Calculated properties

cesium sodium cobalt fluoride Cs2NaCoF6 (No. 166)
functional: PBEsol
formation enthalpy: -2.4 eV/atom

pyrite-type tin dioxide (001) surface (No. 205), 10.3 Å film
functional: PBEsol
computed VBM–CBM gap: 0.4 eV
measured: bulk SnO2 (phase not stated): band gap 3.6 eV (macroscopic bulk)

lithium palladium gallium chloride LiPdGaCl6 (No. 163), Si_Ga defect, 1 in 4
functional: vdW-DF
remark: doubtful: it includes the strain energy of another functional's geometry
energy of substitution: 0.2 eV

Zn3Pb2SiCl18, 2D slab
functional: LDA
remark: doubtful: the cell and its end members may not have kept one structure
mixing energy relative to isostructural ZnPbCl6 and ZnSiCl6 sheets: 0.271 meV/atom

Ba2OI2 (No. 72), v_I^{0} defect, 30-atom cell
functional: LDA
mean outward displacement of first-shell atoms from the defect site: -0.020 Å
maximum atomic displacement in the host lattice: 0.096 Å

Ca3Ag3AsP2 (P-62c)
functional: PET-OMat-S (machine-learned potential)
cell volume per atom: 21 Å3/atom

In5P3As2 (No. 8), v_P^{0} defect (site 2 of 2), 30-atom cell, from the pure elements
functional: r2SCAN
formation energy E_f: 2.9 eV

6H-Ba3CaRu2O9, v_Ba^{0} defect (site 1 of 2), 30-atom cell, from the pure elements
functional: PBEsol
remark: doubtful: the cell isn't fully relaxed
formation energy E_f: 7.0 eV

yttrium gold germanide YAuGe (No. 186), (11-20) slab, 8.9 Å film
functional: r2SCAN
electron affinity χ: 3.8 eV

InF3 (indium fluoride) (No. 167)
functional: r2SCAN
length of lattice vector a: 5.256 Å
c: 14.70 Å
measured: a = 5.419, c = 14.43 Å (VF3 type)

manganese iron boride MnFeB2, (100)-oriented film, about 7 Å thick (on the ordered crystal's own axes), with Os for the outermost Fe
functional: PBE
work function Φ: 4.7 eV

hafnium molybdenum arsenide HfMoAs4 (No. 8), (010) slab, 10.1 Å film
functional: r2SCAN
work function Φ: 4.5 eV